Computed values

Crystal & System & Theory & Remark & Result \\
\hline
HI* → H* + I* on CO-precovered Rh(111) (9.9 CO/nm²) & surface cell area 1.01 nm² & harmonic transition-state theory on r²SCAN+rVV10//rev-vdW-DF2 & the same calculation in rev-vdW-DF2 missed its lab check on clean surfaces' barriers; the layer rearranges into a higher form than its reference, and a lower one may exist; the slab's lower magnetic state isn't used & log10(k1/s⁻¹), forward step, T = 200 °C 6.9; log10(k1/s⁻¹), forward step, T = 300 °C 7.9; log10(k1/s⁻¹), forward step, T = 400 °C 8.6 \\
reaction CHC(O)CHC(CH)O* + O* → CHC(O)CC(CH)O* + OH* on the Ir(100) surface & - & harmonic transition-state theory on r²SCAN+rVV10//rev-vdW-DF2 & the same calculation in rev-vdW-DF2 missed its lab check on barriers & log10 of the forward rate constant in s⁻¹ at 200 °C, per site at unit coverages -3.2; log10 of the forward rate constant in s⁻¹ at 300 °C, per site at unit coverages -0.3; log10 of the forward rate constant in s⁻¹ at 400 °C, per site at unit coverages 1.7; 300 °C reverse rate constant per site at unit coverages, log10(k/s⁻¹) -4.9 \\
reaction Ru(Me-amd)2(CO)2* → Ru(Me-amd)2(CO)* + CO* on Ru(0001) precovered with 1.3 Me-amd per nm² & 1.59 nm² cell, Me-amd: N,N'-dimethylacetamidinate & harmonic transition-state theory on optB88-vdW//rev-vdW-DF2 & the same calculation in rev-vdW-DF2 missed its lab check on clean surfaces' barriers; the search may have missed a lower arrangement of the layer; may be too fast, as any rise to the separated fragments isn't counted & log10(k1/s⁻¹), forward step, T = 200 °C 11.1; log10(k1/s⁻¹), forward step, T = 300 °C 11.6; log10(k1/s⁻¹), forward step, T = 400 °C 11.8; log10 γ (reaction probability per gas-phase collision with the surface, no blocking by the layer, 300 °C) 0.0 \\
surface reaction N2H4(ads) → NH2NH(ads) + H(ads) on Mo(110) precovered with 2.3 ethylcyclopentadienyl groups per nm² & surface cell area 1.75 nm² & harmonic transition-state theory on r²SCAN+rVV10//rev-vdW-DF2 & the same calculation in rev-vdW-DF2 missed its lab check on clean surfaces' barriers & log10(k1/s⁻¹), forward step, T = 200 °C 9.4; log10(k1/s⁻¹), forward step, T = 300 °C 10.0; log10(k1/s⁻¹), forward step, T = 400 °C 10.5; 300 °C reverse rate constant per site at unit coverages, log10(k/s⁻¹) -3.3 \\